When YGeTaO6 [P312, #149] is calculated with hybrid DFT (HSE06), the density ρ is 6.672 g/cm^3 and the average nearest-neighbor distance is 1.953 Å. We ran DFT (r2SCAN) on Ta3TiV2Pt2 [I4mm, #107] and found that its density ρ is 14.17 g/cm^3, its average nearest-neighbor distance is 2.718 Å, its lattice constant a is 4.517 Å, its lattice parameter c is 12.44 Å and its V-site bond length averaged over the 14 nearest neighbours is 2.900 Å.